mBEEF gives GeSiC2 in P-4m2 (biaxially strained by +3% in the (001) plane) a ΔE vs. the undeformed cell of 27.86 meV per atom and an average of the two in-plane principal stresses (tension taken as positive) of 12.04 GPa. HSE06 predicts that Mg4SSe3 in Pm-3m (at 6 GPa) has a calculated direct gap E_g,dir of 2.950 eV. r2SCAN predicts that InAl3As2Sb2 in Cm has a volume of 27 Å³/atom. PBEsol predicts that InB3N4 in P-43m has a formation energy of -0.4 eV per atom. PBEsol gives Al4PAs2Sb in R3m (remark: doubtful) a mean clamped-ion dielectric constant of 9.944 and a mean long-wavelength refractive index of 3.153. mTASK gives KMg4Bi3 in R-3m a calculated direct gap E_g,dir of 1.422 eV. PBEsol predicts that vanadium(IV) telluride in P63mc (remark: doubtful: it includes the strain energy of another functional's geometry) has a formation energy of -0.3 eV per atom. r2SCAN predicts that CdHg2ZnS3Se in Pm has a formation energy of -0.5 eV per atom.